Q: What does LDA give for the W₈Ru(100) surface (I4/mmm) (9.4 Å film) (remark: doubtful: it includes the strain energy of another functional's geometry)?
A: The surface energy σ is 4.46 J/m².

Task: estimate the HSEsol result for CaIn₅O₈ (F4̄3m) (remark: doubtful: the k-mesh, or the interpolation on it, may be too coarse).
Answer: electronic DOS in a window of about ±0.4 eV centered on the Fermi energy 0.093 states/eV per atom